{"compound": "LaIrAl (010) surface", "space_group": "#62", "system": "6.4 Å thick film", "method": "r2SCAN+SOC", "N(E) within ~0.2 eV of E_F [states/eV per atom]": 0.540}
{"compound": "cubic CaSiO3 perovskite", "space_group": "Pm-3m", "system": "Rh substituting for Ca, 1 in 8", "method": "MACE-MPA-0 (machine-learned potential)", "substitution energy [eV]": 8.84}
{"compound": "ZrMoO4 (110) surface", "space_group": "#141", "system": "3.5 Å thick film", "method": "DFT (r2SCAN)", "electron affinity (EA) [eV]": 2.86}
{"compound": "CoCl3", "space_group": "R-3", "method": "r2SCAN+rVV10", "ΔE_f [eV atom⁻¹]": -0.93}
{"compound": "In3AlAsSb3", "space_group": "#38", "method": "MS1", "calculated highest occupied to lowest unoccupied eigenvalue gap [eV]": 0.099}
{"compound": "Zr4CN3 (110) surface", "space_group": "#123", "system": "4.6 Å thick film", "method": "r2SCAN+D3(BJ)", "E_surf [J m-2]": 2.00}
{"compound": "CaPdSeO6", "space_group": "#149", "system": "neutral oxygen-site vacancy, supercell size: 27 atoms, reference: pure elements", "method": "hybrid DFT (HSE06)", "defect formation enthalpy ΔH_f [eV]": 2.02}
{"compound": "NiGaO3 (001) surface", "space_group": "#148", "system": "8.8 Å thick film", "method": "hybrid DFT (HSE06)", "net magnetic moment μ [μB/atom]": 0.20}
{"compound": "GeSi5 (001) surface", "space_group": "#11", "system": "9.5-Å-thick slab passivated with hydrogen", "method": "DFT (LDA)", "remark": "doubtful: it includes the strain energy of another functional's geometry", "γ (relative to bulk and molecular H2) [J m-2]": 0.105}
{"compound": "LiScTi2O6", "space_group": "#26", "system": "neutral oxygen-site vacancy (next to 1 Li and 2 Ti), supercell size: 40 atoms, reference: pure elements", "method": "r2SCAN+D3(BJ)-ATM", "defect formation enthalpy ΔH_f [eV]": 6.21}
{"compound": "LuRh2 Laves phase", "system": "neutral lutetium-site vacancy, 24-atom supercell", "method": "HISS", "N(E) within ~0.4 eV of E_F [states/eV per atom]": 0.489}
{"compound": "HfCo4As2 (100) surface", "space_group": "#136", "system": "3.5 Å thick film", "method": "HISS", "calculated energy band gap [eV]": 0.00}
{"compound": "SrCaMgPSb", "space_group": "#36", "method": "SevenNet-l3i5 (machine-learned potential)", "bulk modulus [GPa]": 42}
{"compound": "LaPt4CuGa2", "space_group": "R-3m", "system": "(11-20) surface, 10.6 Å film", "method": "rev-vdW-DF2", "calculated energy band gap [eV]": 0.00}
{"compound": "Sn4PbHgSe6", "space_group": "C2/m", "method": "hybrid DFT (HSE06)", "remark": "doubtful: it includes the strain energy of another functional's geometry", "ΔE_mix vs. C2/m Sn5HgSe6 and C2/m Pb5HgSe6 [meV atom⁻¹]": 2.657}
{"compound": "TaMoS2Se2", "space_group": "#10", "method": "HSE06+D3(BJ)", "N(E) within ~0.4 eV of E_F [states/eV per atom]": 0.327}